Within r2SCAN, SnPd$_{4}$Mg$_{2}$Sb (R$\bar{3}$m, no. 166) is found to have a spectral position of the reflectivity minimum of 610 nm and a reflectance at the dip of 22 %.
Within r²SCAN+rVV10, Hf2AsSe2 (R-3m) is found to have a spectral position of the reflectivity minimum of 570 nm and a reflectance at the dip of 19 %.
ZnCuV (Cmme, no. 67) was studied in r2SCAN, where its spectral position of the reflectivity minimum equals 450 nm and its reflectance at the dip equals 56 %.
Within r2SCAN, CoFe$_{3}$Y$_{2}$ (R$\bar{3}$m, no. 166) is found to have a spectral position of the reflectivity minimum of 400 nm and a reflectance at the dip of 49 %.
Within r2SCAN, MgPt5Si (P4/mmm) is found to have a spectral position of the reflectivity minimum of 620 nm and a reflectance at the dip of 56 %.
Within r²SCAN+rVV10, Pd$_{3}$NbSe$_{4}$ (P$\bar{4}$3m, no. 215) is found to have a spectral position of the reflectivity minimum of 650 nm and a reflectance at the dip of 17 %.
Within r2SCAN, RhNbTa$_{2}$ (Fm$\bar{3}$m, no. 225) is found to have a spectral position of the reflectivity minimum of 700 nm and a reflectance at the dip of 57 %.
Within r2SCAN, Ni4Zn3Sn (I4/mmm) is found to have a spectral position of the reflectivity minimum of 410 nm and a reflectance at the dip of 32 %.
AgCuSb (F$\bar{4}$3m, no. 216) was studied in r2SCAN, where its spectral position of the reflectivity minimum equals 600 nm and its reflectance at the dip equals 8 %.
Ca4In3Ga (P4/mmm) was studied in r2SCAN, where its spectral position of the reflectivity minimum equals 500 nm and its reflectance at the dip equals 47 %.
Within r2SCAN, Zn$_{2}$PdMgBa (Imm2, no. 44) is found to have a spectral position of the reflectivity minimum of 410 nm and a reflectance at the dip of 52 %.
Within r2SCAN, orthorhombic DyNiIn2 (Cmcm) is found to have a spectral position of the reflectivity minimum of 460 nm and a reflectance at the dip of 46 %.
Ga$_{6}$RuMg$_{2}$ (P$\bar{3}$m1, no. 164) was studied in r2SCAN, where its spectral position of the reflectivity minimum equals 580 nm and its reflectance at the dip equals 55 %.
Within r2SCAN, Zn$_{11}$PtSc (C2/m, no. 12) is found to have a spectral position of the reflectivity minimum of 500 nm and a reflectance at the dip of 53 %.
Within r2SCAN, ScCaAs (I4/mmm, no. 139) is found to have a spectral position of the reflectivity minimum of 590 nm and a reflectance at the dip of 23 %.
Within r2SCAN, Pd$_{2}$BaGe (R$\bar{3}$m, no. 166) is found to have a spectral position of the reflectivity minimum of 630 nm and a reflectance at the dip of 46 %.